First-principles data

| Crystal | Space group | Case | Theory | Remark | Classical capture barrier from the configuration-coordinate curves (electron capture at charge +2) [eV] |
|---|---|---|---|---|---|
| bixbyite In2O3 | Ia-3 | vacancy of In, on the In site with 6 O neighbours at a mean 2.19 Å, net spin 3 μB at charge +2 and 2 μB at charge +1 | DFT-r2SCAN | the same atoms are lower as another defect; the spin is unsure; one charge would lose its carrier to a band; such barriers missed their lab check, and real ones can be far lower | 0.62 |